{"formula": "tetragonal GaNi2Zr3", "sg": "#123", "xc": "WC", "remark": "doubtful: it includes the strain energy of another functional's geometry", "ΔH_f [eV per atom]": -0.43}
{"formula": "Ta2MoGa", "sg": "P4/mmm", "xc": "DFT-LDA", "ΔH_f [eV per atom]": -0.18}
{"formula": "monoclinic In2GaBP4", "sg": "#6", "xc": "LAK", "remark": "doubtful: it includes the strain energy of another functional's geometry", "ΔH_f [eV per atom]": -0.28}
{"formula": "tetragonal ordered Hf0.25Zr0.75WN", "sg": "#107", "xc": "GGA-PBEsol", "ΔH_f [eV per atom]": -1.21}